Calculated properties

## Dy2 Rb3 S6 Y1 (space group C2/m)
r2SCAN+rVV10 results
mean electron mass: 0.54 electron masses